According to r2SCAN ΔSCF on r2SCAN+rVV10 geometries, a surface Ru atom (bonded to 2 H and 9 Ru, and to Si of the adsorbate; level with the adsorbate-free surface's top heavy atom; one of 2 alike) beside intact adsorbed SiH2 on Ru(0001) surface with a monolayer of hydrogen adsorbed at fcc hollow sites (coverage 0.99 × 10¹⁴ cm⁻²) (remark: its lab check passed, but had no case like this; a bond of the surface opens) has a BE(Ru 3d5/2) relative to the Fermi edge with single-line experimental calibration of 279.80 eV, a Ru 3d5/2 binding energy shift relative to the substrate peak of -0.20 eV, an initial-state contribution to the Ru 3d5/2 core-level shift relative to the substrate peak of -0.25 eV and a final-state (screening) contribution to the Ru 3d5/2 binding energy shift from the substrate line of 0.05 eV.

According to r2SCAN ΔSCF on r2SCAN+rVV10 geometries, a Ru atom (bonded to H and 10 C) of intact adsorbed (benzene)(1,3-cyclohexadiene)ruthenium on dried amorphous SiO$_{2}$ surface with strained, exposed Si and a free OH density of 1.4 nm⁻² (coverage 0.69 × 10¹⁴ cm⁻²) (remark: its lab check passed, but had no case like this; one small patch, and a learned potential made the glass; the surface is metastable, as it has a lower form; its calibration, in a metal, may not carry over; less sure for a transition metal in a compound) has a Ru 3d5/2 binding energy (referenced to the vacuum level of the adsorbate-free surface, calibrated to one measured line) of 287.82 eV.

At the r2SCAN ΔSCF on r2SCAN+rVV10 geometries level, a Ru atom (bonded to 10 C, and to Si of the surface) of intact adsorbed RuCp2 on adsorbate-free β-Si$_{3}$N$_{4}$(10$\bar{1}$0) (coverage 0.76 × 10¹⁴ cm⁻²) (remark: its lab check passed, but had no case like this; its calibration, in a metal, may not carry over; less sure, as electrons probably drifted into a level that the hole pulls down; less sure for a transition metal in a compound) shows a Ru 3d5/2 binding energy (referenced to the vacuum level of the adsorbate-free surface, calibrated to one measured line) of 287.93 eV.

At the r2SCAN ΔSCF on r2SCAN+rVV10 geometries level, a Ru atom (bonded to 10 C) of intact adsorbed Ru(EtCp)2 on bare, unpassivated (111) Cu$_{2}$O (coverage 0.81 × 10¹⁴ cm⁻²) (remark: its lab check passed, but had no case like this; another termination may be more stable; the surface is metastable, as it has a lower form; its calibration, in a metal, may not carry over; less sure, as electrons probably drifted into a level that the hole pulls down; less sure for a transition metal in a compound) shows a Ru 3d5/2 binding energy (referenced to the vacuum level of the adsorbate-free surface, calibrated to one measured line) of 285.60 eV.

At the PBEsol ΔSCF on r2SCAN+rVV10 geometries level, a Ru atom (bonded to H and 6 C, and to 4 Cu of the surface) of intact adsorbed Ru(EtCp)2 on pristine copper (100) substrate (coverage 0.99 × 10¹⁴ cm⁻²) (remark: its lab check passed, but had no case like this; partly dissociated, with a bond stretched by over 18%; its calibration, in a metal, may not carry over; less sure for a transition metal in a compound) shows a BE(Ru 3d5/2) relative to the Fermi edge with single-line experimental calibration of 279.60 eV.

According to PBEsol ΔSCF on r2SCAN+rVV10 geometries, a Ru atom (bonded to H and 6 C, and to 2 Si and Ni of the surface) of intact adsorbed RuCp2 on clean NiSi(010) slab (Miller indices referred to the Pnma cell with b shortest) (coverage 0.89 × 10¹⁴ cm⁻²) (remark: its lab check passed, but had no case like this; the thin slab distorts; the surface is metastable, as it has a lower form; partly dissociated, with a bond stretched by over 18%; its calibration, in a metal, may not carry over; less sure for a transition metal in a compound) has a BE(Ru 3d5/2) relative to the Fermi edge with single-line experimental calibration of 279.99 eV.

At the PBEsol ΔSCF on r2SCAN+rVV10 geometries level, a Ru atom (in O4Ru; bonded to 4 O) of reacted RuO4 (inserted into a surface Si-Si bond) on pristine p(2×2)-reconstructed Si(100) with buckled dimers (coverage 0.85 × 10¹⁴ cm⁻²) (remark: its lab check passed, but had no case like this; its calibration, in a metal, may not carry over; other products may be lower; less sure, as electrons probably drifted into a level that the hole pulls down; about the mean of a spin-split line; less sure for a transition metal in a compound) shows a Ru 3d5/2 binding energy (referenced to the vacuum level of the adsorbate-free surface, calibrated to one measured line) of 285.42 eV.